First-principles data

Within GGA-PBEsol, TiMo7 in Cmmm is found to have a mean atomic volume of 15.4 Å^3/atom. Within PET-MAD-S 1.6 (machine-learned potential), AuPbSeF in P4/nmm is found to have an enthalpy of formation of -1.04 eV per atom. Mo2VS6 in C2/m was studied in r²SCAN+rVV10, where its mean atomic volume equals 18.5 Å^3/atom. Within r²SCAN, NbIrCu4 in F-43m is found to have a unit-cell parameter a of 6.717 Å, a ρ_calc of 11.82 g/cm³ and a mean distance to the closest neighbouring atom of 2.506 Å. FeCo3 in P63/mmc was studied in GGA-PBEsol (remark: without LO-TO splitting), where its highest-frequency Γ mode without LO–TO splitting equals 302 cm^-1. Fe2PdAl2B2 in Cmmm (-2.4% biaxial strain parallel to (001), zero out-of-plane strain) was studied in r²SCAN, where its electronic DOS in a window of about ±0.2 eV centered on the Fermi energy equals 0.284 states/eV per atom, its degree of spin polarisation around EF equals 12.24 % and its maximum spin magnetic moment on a single atom equals 1.490 Bohr magnetons. Hg3Zn4Te7 in Cm was studied in M05-2X, where its calculated Eg^dir equals 3.491 eV. Hf2Sn in P63/mmc was studied in r²SCAN, where its K0 equals 121 GPa. 2H-tungsten ditelluride (uniaxial strain ε = +1.5% along [11-20]) was studied in DFT-LDA (remark: doubtful), where its strong-absorption edge at α = 10 × 10⁴ cm⁻¹ equals 1.338 eV. Pt3S3TeSe2 in Cm (under biaxial strain of -0.8% in the (001) plane) was studied in WC, where its electronic DOS in a window of about ±0.2 eV centered on the Fermi energy equals 0.194 states/eV per atom. Within r²SCAN+D3(BJ), Nb2ZrSeTe5 in P3m1 (-2.4% biaxial strain in the (0001) plane) is found to have a unit-cell parameter a of 3.642 Å, a c-axis lattice parameter of 20.46 Å, a ρ_calc of 7.021 g/cm³, a mean distance to the closest neighbouring atom of 2.773 Å, a shortest Nb–X distance (X in the first shell) of 2.612 Å and a distance from niobium to the furthest atom in its first coordination sphere of 2.807 Å. Within GGA-PBEsol, PbZn5Se2Te4 in P3m1 (remark: doubtful: the gap is so narrow that the bands may be crossed or inverted) is found to have a calculated band-gap energy of 0.08 eV.